We ran r²SCAN on the (10-10) surface of Ba5Al5Si (space group P-6m2) (ending in half a plane of Ba over 2 Al) and found that its work function φ is 2.21 eV.
When 2H delafossite copper aluminum oxide(10$\bar{1}$0) surface (top layer CuO$_2$, then 2 Al, from the bulk band edges) is calculated with HSE, the EA is 2.51 eV.
We ran HSE on CaCrTeO$_6$(0001) surface (space group P$\bar{3}$1c) (top layer a half-occupied layer of Ca, then 3 O, from the bulk band edges) and found that its ionisation energy is 5.98 eV.
When interstitial H in KAu(IO3)4 (space group C2) (in equilibrium with the phases into which the crystal would decompose) is calculated with r2SCAN with HSE06 band edges (remark: further charges may be stable), the formation energy (E$_F$ = E$_g$/2) is 0.44 eV.
We ran r²SCAN on the (10$\bar{1}$2) face of vanadium monosulfide (VS) (space group P6$_3$/mmc) (top layer S, then 2 V, from the bulk band edges) and found that its ionisation energy is 4.25 eV.
When Mg on Na's site in Na3BP2 (space group P21/c) (site 4e at 0.26 0.71 0.18) is calculated with r2SCAN with HSE06 band edges (remark: further charges may be stable), the unpaired-electron count n$_{unp}$ at a net charge of +1 is 0.00 and the unpaired-electron count n$_{unp}$ at a net charge of 0 is 1.
When S vacancy in Sc3InS6 (space group R3) (site 9b at 0.0 0.69 0.6) is calculated with r2SCAN with HSE06 band edges (remark: further charges may be stable), the (2+/0) CTL above the VBM is 1.66 eV and the (2+/0) CTL below the CBM is 0.74 eV.
We ran PBE0 on the vacancy–Hf complex (V$_\text{Zn}$–Hf$_\text{In}$) in IGZO (InGaZnO$_4$) (space group P2/m) (an ordered alloy) (remark: the host may rearrange around Hf_In–v_Zn(+1)) and found that its (1+/1-) CTL above the VBM is 1.24 eV.
We ran r2SCAN+rVV10 with HSE06 band edges on a missing P atom (V$_\text{P}$) in AgBiP$_2$S$_6$ (space group P$\bar{1}$) (site 2i at 0.06 0.39 0.93, in the growth that favours it most) (remark: further charges may be stable) and found that its formation energy (E$_F$ = E$_g$/2) is 1.25 eV.
When a disordered solid solution of CuRh$_2$S$_2$Se$_2$ (space group Fd$\bar{3}$m) is calculated with r²SCAN, the average volume per atom is 18.1 A^3/atom.
When Au migration by the interstitial mechanism in HfZrO4 (space group Pc) (ordered ferroelectric, charge -1) is calculated with r²SCAN (remark: In r2SCAN a form with the displaced host atom further from the guest, or the host further rearranged, lies up to 0.1 eV below the lowest compact form), the migration barrier along [1 0 0] is 1.19 eV, the upper bound on the migration barrier in the (0 1 0) plane is 1.25 eV and the migration barrier ΔE$_m$ in all three dimensions (upper limit) is 2.35 eV.
We ran r2SCAN with HSE06 band edges on F on S's site in Ca(SCN)2 (space group C2/c) (remark: further charges may be stable) and found that its (1+/1-) CTL above the VBM is 0.88 eV and its (1+/1-) CTL below the CBM is 3.72 eV.
When a F atom occupying an O lattice site (F$_\text{O}$) in C-type dysprosium oxide (in the growth that favours it most) is calculated with r2SCAN with HSE06 band edges (remark: further charges may be stable), the formation energy (E$_F$ = E$_g$/2) is -1.45 eV.
When a dilute Ag solute in NbAs (space group I41md) is calculated with r²SCAN (remark: it replaces Nb), the enthalpy of solution at saturation is 2.40 eV and the volume difference relative to the pure host is 5.7 Å³ per solute atom.
We ran r2SCAN+rVV10 with HSE06 band edges on a Cd-on-Hg antisite defect (Cd$_\text{Hg}$) in ordered Hg$_{0.5}$Cd$_{0.5}$Te (space group Pmn2$_1$) (in the growth that favours it most) and found that its E$_{form}$ at the VBM (q = 0) is -0.01 eV.
When TiTaO$_4$(100) surface (space group Cmmm) (top layer O, then TiTaO$_2$) is calculated with r²SCAN, the E$_{surf}$ is 1.09 J/m².
We ran HSE on a N atom occupying a Se lattice site (N$_\text{Se}$) in Cu$_2$CdGeTe$_2$Se$_2$ (space group C2) and found that its (0/1-) CTL above the VBM is 0.04 eV and its (0/1-) CTL below the CBM is 0.75 eV.
When CuMg(SeO$_4$)$_2$(011) surface (space group P2$_1$/c) (top layer O, then O, from the bulk band edges) is calculated with r²SCAN, the ionisation energy is 8.39 eV.
When ordered Mg$_{0.25}$Cd$_{0.25}$Zn$_{0.5}$S(001) surface (space group I$\bar{4}$2m) (top layer a half-occupied layer of Zn, then 2 S, from the bulk band edges) is calculated with HSE, the EA is 3.36 eV.
We ran r2SCAN with HSE06 band edges on a S-on-Hg antisite defect (S$_\text{Hg}$) in ordered Mg$_{0.5}$Hg$_{0.5}$S (space group P3m1) (remark: further charges may be stable) and found that its ZPL energy for hole capture by the 0 charge state is 0.92 eV, its Franck–Condon shift for hole capture at charge 0 is 0.53 eV, its average phonon energy for hole capture in charge state 0 is 19 meV and its classical barrier ΔE$_b$ for non-radiative hole capture in the 0 charge state is 0.07 eV.
When Sb2S3 (space group P21/m) is calculated with r2SCAN+rVV10, the exfoliation energy per unit area is 23.9 meV Å⁻², the layer exfoliation energy (ΔE$_{exf}$) is 109 meV per atom, the monolayer ionization energy is 5.24 eV and the monolayer electron affinity is 3.94 eV.
When an O atom occupying a N lattice site (O$_\text{N}$) in Sr$_2$TaN$_3$ (space group Cmc2$_1$) (site 8b at 0.14 0.2 0.53, in the growth that favours it most) is calculated with r2SCAN with HSE06 band edges (remark: further charges may be stable), the E$_{form}$ at the VBM (q = +1) is -1.86 eV and the E$_{form}$ at the VBM (q = -1) is 4.59 eV.
We ran r2SCAN with HSE06 band edges on interstitial Ti in PbTi2O6 (space group C2/m) (remark: further charges may be stable) and found that its (1+/0) CTL below the CBM is 0.01 eV.
When double perovskite La$_2$MgIrO$_6$(11$\bar{3}$) surface (top layer O, then 3 O) is calculated with r²SCAN, the local moment on the iridium atoms nearest the surface is 0.42 Bohr magnetons.